DFT results

At the GGA-PBEsol level, a neutral La vacancy in La3Y2Sn3 [P63/mcm] (32-atom cell, from the pure elements) shows a formation energy E<sub>f</sub> of 2.63 eV.

According to r2SCAN+rVV10, a neutral Xe interstitial in HfZrGe2As2 [P4mm] (24-atom cell) has a density of states N(E) averaged over approximately E<sub>F</sub> ± 0.4 eV of 0.279 states/eV per atom.

At the r2SCAN+rVV10 level, a Co-on-Cu substitution (Co<sub>Cu</sub>) in 2H-cuprous aluminate (1/8 substitution) (remark: doubtful: the run may have ended in a false, metastable or unconverged electronic or spin state) shows a substitution energy E<sub>sub</sub> of 0.86 eV.

At the GGA-PBEsol level, the (10-11) Cu<sub>2</sub>Sb<sub>3</sub> surface [R-3c] (5.6 Å thin film) (remark: doubtful) shows a density of states N(E) averaged over approximately E<sub>F</sub> ± 0.2 eV of 0.307 states/eV per atom.

According to GGA-PBEsol, RbNaMg2P2 [P4mm] has a formation enthalpy of -0.60 eV per atom.

According to GGA-PBEsol, a neutral vacancy on the Zn sublattice (V<sub>Zn</sub>) (site 2 of 4) in CoMgZn<sub>12</sub> [C2/m] (28 atoms/cell) has a density of states N(E) averaged over approximately E<sub>F</sub> ± 0.4 eV of 0.312 states/eV per atom.

At the EV93 level, Co substituting for Al in Fe3Al [Fm-3m] (1 in 8) shows a density of states N(E) averaged over approximately E<sub>F</sub> ± 0.4 eV of 0.828 states/eV per atom, a spin polarization ratio near the Fermi energy of -39.72 %, a total magnetic moment per cell of 52.18 Bohr magnetons and a largest local magnetic moment (spin contribution) of 2.388 Bohr magnetons.

According to r²SCAN, a vanadium-on-Co substitution in D019 Co<sub>3</sub>W (1/18 substitution) (remark: doubtful) has a total magnetic moment per cell of 10.27 Bohr magnetons.

At the WC level, a S-on-C substitution (S<sub>C</sub>) in aluminum tetraoxycarbide [Cmc2<sub>1</sub>] (1/4 substitution) (remark: doubtful: it includes the strain energy of another functional's geometry) shows a substitution energy E<sub>sub</sub> of 2.44 eV.

At the GGA-PBEsol level, Pt<sub>3</sub>Ta<sub>4</sub>Ti [Cmmm] shows a volume of 16.2 Å³/atom.

According to r2SCANh, an Os-on-Fe substitution (Os<sub>Fe</sub>) in AlCrFeHf [F-43m] (1/8 substitution) (remark: doubtful) has a theoretical largest energy gap near the Fermi level of 1.239 eV, a theoretical highest occupied to lowest unoccupied eigenvalue gap of 1.239 eV, a total magnetic moment per cell of 24 Bohr magnetons and a largest local magnetic moment (spin contribution) of 3.727 Bohr magnetons.

At the LDA level, a neutral vacancy on the Cl sublattice (V<sub>Cl</sub>) in Cl<sub>6</sub>CsInZn [P312] (supercell size: 27 atoms, reference: pure elements) (remark: doubtful: it includes the strain energy of another functional's geometry) shows a formation energy E<sub>f</sub> of 3.12 eV.

At the optB88-vdW level, a neutral La vacancy (next to 1 La, 12 Rh and 3 Sr) in SrLa3Rh8 [R3m] (36-atom cell) shows a density of states N(E) averaged over approximately E<sub>F</sub> ± 0.4 eV of 0.920 states/eV per atom.

According to r²SCAN, a Cu-on-Pd substitution (Cu<sub>Pd</sub>) (next to 8 Ag and 4 Pd) in Ag<sub>5</sub>Pd<sub>4</sub> [C2/m] (1/16 substitution) has a substitution energy E<sub>sub</sub> of 0.22 eV.

According to mBEEF, the (110) Cu<sub>4</sub>NiRh surface [P4/mmm] (7.3 Å thin film) has a work function Φ of 4.78 eV.

According to BEEF-vdW, a neutral Ar interstitial defect (Ar<sub>i</sub>) in In<sub>7</sub>MgSr<sub>2</sub> [P-4m2] (supercell size: 30 atoms, reference: pure elements) (remark: doubtful: it includes the strain energy of another functional's geometry) has a formation energy E<sub>f</sub> of 3.15 eV.

At the N12 level, the (10-11) lutetia surface [R-3c] (9.2 Å thin film) (remark: doubtful: it includes the strain energy of another functional's geometry) shows a surface formation energy of 1.74 J/m^2.

At the HSE level, Mo substituting for Hf (site 2 of 2) in Hf2Zr2WC5 [R3m] (1 in 6) (remark: doubtful: the cells may differ in a second way, such as a distortion that only some of them made, so their differences needn't come from the stated change) shows a density of states N(E) averaged over approximately E<sub>F</sub> ± 0.4 eV of 0.181 states/eV per atom.

According to SG4, the (0001) β-polonium surface (12.6 Å thin film) has a work function Φ of 4.28 eV.

At the r2SCAN+SOC level, a neutral Ga antisite on the Zn site (Ga<sub>Zn</sub>) in Al<sub>6</sub>Ga<sub>3</sub>Zn<sub>2</sub> [R-3m] (44 atoms/cell) shows a density of states N(E) averaged over approximately E<sub>F</sub> ± 0.4 eV of 0.339 states/eV per atom.

According to MS1, a Zn-on-Cu substitution (Zn<sub>Cu</sub>) (next to 8 Al and 2 Ru) in Al<sub>8</sub>Cu<sub>2</sub>IrRu [P422] (1/8 substitution) has a density of states N(E) averaged over approximately E<sub>F</sub> ± 0.4 eV of 0.428 states/eV per atom.

According to r2SCAN+rVV10, a Rh-on-Bi substitution (Rh<sub>Bi</sub>) in alpha-BFO (1/8 substitution) has a total magnetic moment per cell of 0.000 Bohr magnetons and a largest local magnetic moment (spin contribution) of 3.878 Bohr magnetons.

At the rVV10 level, MoVS2Se2 [P-6m2] shows a density of states N(E) averaged over approximately E<sub>F</sub> ± 0.4 eV of 0.402 states/eV per atom, a spin polarization ratio near the Fermi energy of -27.93 % and a largest local magnetic moment (spin contribution) of 0.748 Bohr magnetons.

At the r²SCAN level, Cu4C4N4Se3S [R3m] (remark: doubtful) shows an effective mass of electrons of 0.56 mₑ.

According to r²SCAN, P<sub>3</sub>Pd<sub>4</sub>Sr<sub>2</sub>Zn [C222] has a density of states N(E) averaged over approximately E<sub>F</sub> ± 0.4 eV of 0.452 states/eV per atom.

According to HSE, ordered Ta<sub>0.5</sub>Nb<sub>0.5</sub>WMo<sub>2</sub> [P2/m] (remark: doubtful) has an E<sub>mix</sub> (ref. TaNb<sub>3</sub>Mo<sub>4</sub> and TaW<sub>3</sub>Mo<sub>4</sub>, both P2/m) of -13.55 meV/atom.

According to GGA-PBEsol, Ir<sub>2</sub>La<sub>2</sub>NiRu [C2/m] (remark: doubtful: the average over energy may be far from the value at the Fermi level itself, and can even change the other way) has a density of states N(E) averaged over approximately E<sub>F</sub> ± 0.4 eV of 0.832 states/eV per atom.

At the r²SCAN level, an Al-on-Zn substitution (Al<sub>Zn</sub>) (site 6 of 8) in ordered ZnS<sub>0.375</sub>Te<sub>0.625</sub> [Pm] (1/16 substitution) shows a unit-cell edge length a of 9.869 Å, a lattice parameter b of 4.172 Å, a lattice constant c of 9.869 Å, a ⟨d<sub>NN</sub>⟩ (dopant site, 4-fold coordination) of 2.531 Å and a lattice volume change on a per-atom basis of 1.264 %.

At the PBEsol+SOC level, CrMoPt<sub>6</sub> [P-6m2] shows a theoretical E<sub>g</sub> of 0.00 eV.

At the r²SCAN level, a neutral Mn antisite on the Cr site (Mn<sub>Cr</sub>) in AlCrMn<sub>2</sub> [P4/mmm] (supercell size: 32 atoms, reference: pure elements) (remark: doubtful) shows a formation energy E<sub>f</sub> of 0.18 eV.

According to GGA-PBEsol, a (10-10) film of Sr2RhGa6 (about 10 Å thick (on the ordered crystal's own axes), with In for the outermost Ga) has a work function Φ of 2.96 eV.

According to HSE, the (010) surface of Sc2Te3 [P21/m] (6.1 Å film) has a theoretical lowest direct bandgap of 1.493 eV.